Q: What does DFT-r2SCAN give for La12Ni6Au (Im-3)?
A: The ρ is 7.15 g/cc, the energy relative to competing phases is 4 meV per atom, the atomization energy per atom is 4.42 eV atom⁻¹ and the D(EF) is 0.82 per eV per atom.

Q: What does DFT (LDA) give for FeIn3 (P42/mnm)?
A: The formation energy from the elements is 0.01 eV atom⁻¹.

Task: estimate the r2SCAN+rVV10 result for the (111) face of GeSe2 (#43).
Answer: E_surf 0.24 J/m²

Task: estimate the DFT-r2SCAN result for the (111) face of Y12Ni6Cd (#204) (slab: large).
Answer: H2O adsorption energy using the regularized-restored SCAN (r²SCAN) functional -0.94 eV, NH3 adsorption energy using the regularized-restored SCAN (r²SCAN) functional -1.04 eV and H2O adsorption energy minus NH3 adsorption energy with the r2SCAN meta-GGA functional 0.105 eV